First-principles data

- Ba2LaRuS2O4 (space group I4/mmm): PBEsol (remark: not the ground state) magnetic moment 0.25 μB per atom
- EuIn₄, (110)-oriented film, ~9 Å thick, outermost In replaced by Tl: HISS magnetic moment 1.42 μB per atom
- Rh₂Ni₃, (0001)-oriented film, approx. thickness: 10 Å, orientation: {111} (parent cubic basis), substitution: Cu for outermost Ni: PBEsol magnetic moment 0.31 μB per atom
- Mn₅ZnGa₂ (100) surface (space group I4/mmm), 9.4 Å thick film: r2SCAN magnetic moment 2.31 μB per atom
- TiCoRhAl (space group I-4m2): PBEsol magnetic moment 0.20 μB per atom
- o-ErMnO₃ (001) surface, 5.2 Å thick film: HSE06 magnetic moment 1.40 μB per atom
- MnRu₂As (110) surface (space group Fm-3m), 8.4 Å thick film: PBEsol magnetic moment 0.80 μB per atom
- Fe₂Pd₅ (001) surface (space group C2/c), 10.5 Å thick film: HISS magnetic moment 1.15 μB per atom